DFT results

When a C atom (bonded to 1 O at 1.53 Å and 3 Si at 1.89 to 1.92 Å; 2.2 Å from the defect's centre; 1.1 Å into the 4H-SiC from the interface) at interstitial H (charge +1; 0.5 Å into the amorphous SiO2 from the interface) in a stack of SiO2 on a 4H-SiC(1-100) substrate is calculated with HSE06 ΔSCF (remark: atoms' shifts narrowly missed their lab check; one small model of the interface), the C 1s chemical shift relative to the same atom in the absence of the defect is 1.23 eV.
We ran r²SCAN ΔSCF on r²SCAN+rVV10 geometries on a C atom (in C6H6N; bonded to H and 2 C; one of 5 alike) of the adsorbed product of the step OH* + aniline → NHPh* + H2O on HfO2(-111) (monoclinic, hydroxylated, 2.3 terminal OH nm⁻² + 2.3 bridging OH nm⁻²) (coverage 0.76 per nm²) (remark: not checked against measurements; the product may have lower forms) and found that its core-level C 1s binding-energy shift (relative to C bonded to H and 2 C in gaseous aniline, 1.39 and 1.40 Å from its heavy neighbours) is -0.63 eV, its initial-state part of the C 1s shift (relative to C bonded to H and 2 C in gaseous aniline, 1.39 and 1.40 Å from its heavy neighbours) is 0.61 eV and its final-state (screening) part of the C 1s shift (relative to C bonded to H and 2 C in gaseous aniline, 1.39 and 1.40 Å from its heavy neighbours) is -1.24 eV.
We ran HSE06 ΔSCF on r²SCAN+rVV10 geometries on a C atom (in C7H13N2Zr; bonded to H, 2 C and Zr; one of 5 alike) of the adsorbed product of the step O-Zr(C5H5)(NMe2)2* + NH3 → O-Zr(C5H5)(NH2)(NMe2)* + HNMe2 (earlier: ZrCp(NMe2)3 binds at O-H and loses NMe2 as HNMe2) on α-cristobalite SiO2(101) with 4.9 single silanols per nm² (coverage 0.61 per nm²) (remark: not checked against measurements; the product may have lower forms) and found that its core-level C 1s binding-energy shift (relative to C bonded to H, 2 C and Zr in gaseous ZrCp(NMe2)3) is 0.39 eV.
We ran PBEsol ΔSCF on r²SCAN+rVV10 geometries on a C atom (in CH3; bonded to 3 H, and to 3 Rh of the surface) of reacted ZnMe2 (split into CH3Zn (on Rh) and CH3 (on Rh)) on bare (111)-oriented rhodium surface (coverage 1.01 per nm²) (remark: not checked against measurements; other products may be lower) and found that its core-level C 1s binding-energy shift (relative to C bonded to 3 H and Zn in gaseous ZnMe2, after adding the adsorbate-free surface's work function) is -0.26 eV.
We ran r²SCAN ΔSCF on r²SCAN+rVV10 geometries on a C atom (bonded to 3 H and Ga; C-Ga 2.03 Å) of intact adsorbed GaMe3 on Ru(0001), with a quarter layer of O in hcp hollows (2×2) (coverage 0.99 per nm²) (remark: not checked against measurements; at best metastable, as a reacted form is lower) and found that its shift in carbon 1s binding energy from that of carbon bonded to 3 H and Ga in trimethylgallium vapour, on adding the work function of the surface without the adsorbate is -1.58 eV, its initial-state part of the C 1s shift (relative to C bonded to 3 H and Ga in gaseous GaMe3, after adding the adsorbate-free surface's work function) is 1.12 eV and its final-state (screening) part of the C 1s shift (relative to C bonded to 3 H and Ga in gaseous GaMe3, after adding the adsorbate-free surface's work function) is -2.70 eV.
When a C atom (bonded to 3 H and Si; one of 3 alike) of intact adsorbed SiMe3Cl on bare alpha-Al2O3 (0001) (coverage 0.73 per nm²) is calculated with HSE06 ΔSCF on r²SCAN+rVV10 geometries (remark: not checked against measurements; at best metastable, as a reacted form is lower), the C 1s core-electron binding energy shift (ΔCEBE) from the C site with 3 H and one Si as bonded neighbours in an isolated SiMe3Cl molecule is -0.38 eV.
We ran r²SCAN ΔSCF on r²SCAN+rVV10 geometries on a C atom (bonded to H, C and S, and to 2 Mo of the surface) of intact adsorbed thiophene on bare (110)-oriented molybdenum surface (coverage 0.89 per nm²) (remark: not checked against measurements; at best metastable, as a reacted form is lower) and found that its core-level C 1s binding-energy shift (relative to C bonded to H, C and S in gaseous thiophene, after adding the adsorbate-free surface's work function) is -1.25 eV, its initial-state part of the C 1s shift (relative to C bonded to H, C and S in gaseous thiophene, after adding the adsorbate-free surface's work function) is 1.80 eV and its final-state (screening) part of the C 1s shift (relative to C bonded to H, C and S in gaseous thiophene, after adding the adsorbate-free surface's work function) is -3.05 eV.
We ran HSE06 ΔSCF on r²SCAN+rVV10 geometries on a C atom (in a molecule with no bond to the surface; bonded to 2 O and C) of intact adsorbed acetic acid on OH- and H-passivated Si(100)-2×1 (one of each per dimer, OH lining one side of the row and H the other) (coverage 0.85 per nm²) (remark: not checked against measurements; at best metastable, as a reacted form is lower; less sure, as electrons probably drifted into a level that the hole pulls down; a charge-transfer final state, so the main line may lie higher) and found that its C 1s core-level shift with respect to C bound to 2 O and another C in gaseous AcOH is -2.22 eV.
When a C atom (in C5H9O2; bonded to 3 H and C; one of 3 alike) of reacted tBuCOOH (split into C5H9O2 (on Zr) and H (on O)) on hydroxylated monoclinic ZrO2(-111) surface (4.5 bridging OH/nm²) (coverage 0.75 per nm²) is calculated with r²SCAN ΔSCF on r²SCAN+rVV10 geometries (remark: not checked against measurements; other products may be lower), the core-level C 1s binding-energy shift (relative to C bonded to 3 H and C in gaseous tBuCOOH) is -0.91 eV, the initial-state part of the C 1s shift (relative to C bonded to 3 H and C in gaseous tBuCOOH) is -0.04 eV and the final-state (screening) part of the C 1s shift (relative to C bonded to 3 H and C in gaseous tBuCOOH) is -0.87 eV.
We ran RPBE ΔSCF on r²SCAN+rVV10 geometries on a C atom (bonded to H and 2 C, and to 2 Ir of the surface) of intact adsorbed RuCp2 on bare Ir(111) (coverage 0.98 per nm²) (remark: not checked against measurements; partly dissociated, with a bond stretched by over 18%; at best metastable, as a reacted form is lower) and found that its work-function-corrected C 1s BE shift (adsorbate-free surface Φ added) relative to C bonded to H, 2 C and Ru in gas-phase Ru(C5H5)2 is -0.19 eV.
When a C atom (in C6H18N3Si; bonded to 3 H and N; one of 6 alike) of reacted SiH(NMe2)3 (split into C6H18N3Si (on O) and H (on Ga)) on amorphous InGaZnO4 surface at a coverage of 6.9 OH per nm² (coverage 0.86 per nm²) is calculated with PBEsol ΔSCF on r²SCAN+rVV10 geometries (remark: not checked against measurements; one small patch, and a learned potential made the glass; the surface is metastable, as it has a lower form; other products may be lower), the C 1s binding energy shift with respect to C bound to 3 H and one N in gaseous tris(dimethylamino)silane is -0.41 eV.